Crystal	Case	Functional	Remark	QCC C_Q for Zn-67 [MHz]	η$_{Q}$
low-density a-InGaZnO$_{4}$ (ρ = 5.24 g/cm³)	Zn atom (bonded to 3 O; 2.88 Å from the defect) at interstitial H (charge +1; as a hydroxyl; nearest metals Ga at 2.4 Å, Zn at 2.7 Å, Zn at 2.9 Å, Zn at 2.9 Å and Ga at 3.1 Å)	r2SCAN meta-GGA	such values missed their lab check; a learned potential made the glass	46.4	0.64